Calculated properties

compound, symmetry, case, method, result
PbZnO2, P4mm, on the lattice of SnZnO2, rVV10, mean nearest-neighbour (NN) spacing 2.099 Å; mean distance between the lead site and the 4 closest atoms 2.352 Å
orthorhombic NiGe, -, "[001] axis strained by -1.5%, remaining dimensions unchanged", LDA, mean nearest-neighbour (NN) spacing 2.291 Å; shortest bond length from Ge to its first coordination sphere 2.291 Å; maximum first-shell Ge–neighbour separation r_max 2.443 Å
Mn6Pt5Cu, Pmmm, "-2.4% biaxial strain in the (010) plane, other dimensions held", PBE, mean nearest-neighbour (NN) spacing 2.643 Å; shortest bond length from Pt to its first coordination sphere 2.635 Å; maximum first-shell Pt–neighbour separation r_max 2.947 Å
Ga₂Al₂P₃As, Amm2, "[010] axis strained by +2.4%, remaining dimensions unchanged", PBE, mean nearest-neighbour (NN) spacing 2.412 Å; shortest bond length from Al to its first coordination sphere 2.402 Å; maximum first-shell Al–neighbour separation r_max 2.449 Å